Si2H6* → SiH3SiH2* + H* on Si-terminated CoSi2(111) with 2.7 Cp nm⁻² preadsorbed, surface cell area 1.49 nm² by rev-vdW-DF2 (remark: this method missed its lab check on clean surfaces' barriers; the layer rearranges into a higher form than its reference, and a lower one may exist; the barrier may be far too high, as the path may not begin at the reactant's lowest pose; the search may have missed a lower arrangement of the layer; DFT didn't follow the whole path) → reverse Ea relative to isolated adsorbed products 1.33 eV